Crystal	Space group	System	Method	Remark	Result
triclinic CuNi9O10 (120)	No. 2	O-terminated, with CuNi9O8 beneath, from the bulk band edges	r²SCAN+U	-	ionization potential 4.37 eV
GaP1−xAsx (x = 0.893)	No. 186	chemically disordered alloy	r²SCAN	-	mean nearest neighbour distances (Ga–P) 2.39 Å; mean nearest neighbour distances (Ga–As) 2.45 Å
Rb2WO4	C2/m	(20-1) surface, ending in Rb over O	r²SCAN	-	outer atoms move out from slab middle (Rb) -0.16 Å
monoclinic MoSi2O6 (100)	No. 15	terminated by 2 O, with Si beneath, from the bulk band edges	HSE06	-	electron affinity 4.49 eV
monoclinic GaAl2N3	No. 9	antisite N on the Al sublattice (N_Al), 4a position with (x, y, z) = (0.5, 0.08, 0.5)	HSE06	further charges may be stable	transition level above valence band (-1/-2) 4.09 eV; transition level below conduction band (-1/-2) 0.47 eV
monoclinic indium gallium zinc oxide (InGaZnO4)	No. 10	vacancy–Hf complex (V_Zn–Hf_In), ordered alloy phase	PBE0	the host may rearrange around Hf_In–v_Zn(+1)	metastable transition level above valence band (+1/0) 1.23 eV
monoclinic InAlTe3	No. 9	F on the Te site (F_Te), 4a position with (x, y, z) = (0.39, 0.43, 0.65)	r²SCAN+rVV10 with HSE06 band edges	-	unpaired electrons (charge +1) 0.00; unpaired electrons (charge 0) 1; unpaired electrons (charge -1) 0.00
monoclinic CuGaTeSe	No. 9	antisite Cu on the Ga sublattice (Cu_Ga), in the growth environment that most promotes this defect	r²SCAN+rVV10 with HSE06 band edges	-	formation energy with Fermi level in mid gap 0.25 eV